First-principles data

GaCl2 + GeH3 dissociation channel of the isolated Ga(GeH3)Cl2 molecule; PBE0-D3(BJ)//ωB97X-D3(BJ) (remark: not checked against measurements); bond dissociation energy at 0 K: 2.78 eV
OH-terminated amorphous HfO2 (6.7 OH nm⁻²), reaction O-H* + BCl3 → O-BCl2* + HCl, slab cell with a surface area of 1.19 nm²; rev-vdW-DF2//r2SCAN+rVV10 (remark: r2SCAN+rVV10 missed its lab check on barriers; one patch of a glass that a learned potential made; the products lie above the transition state; the saddle covers only an earlier part of the step); transition-state energy (relative to the separated reactants): -1.66 eV